Simulation summary

adsorbate-free In<sub>2</sub>O<sub>3</sub>(111) in the bixbyite structure, S atom (bonded to H and C, and to In of the surface; donating an H bond to O) of intact adsorbed EtSH, coverage 0.56 per nm²; PBEsol ΔSCF on r2SCAN+rVV10 geometries (remark: not checked against measurements; at best metastable, as a reacted form is lower); S 2p3/2 core-level shift relative to S bonded to H and C in gas-phase ethanethiol -0.33 eV
bare anatase TiO2(101), S atom (bonded to H and C, and to Ti of the surface) of intact adsorbed EtSH, coverage 0.86 per nm²; HSE06 ΔSCF on r2SCAN+rVV10 geometries (remark: not checked against measurements); S 2p3/2 core-level shift relative to S bonded to H and C in gas-phase ethanethiol -0.13 eV